First-principles data

formula & symmetry & method & strain at the best simple match to GaAs(111) that keeps its symmetry [%] \\
\hline
CuAl$_{2}$SiBS$_{7}$ & P3$_{1}$ & r2SCAN & 2.4 \\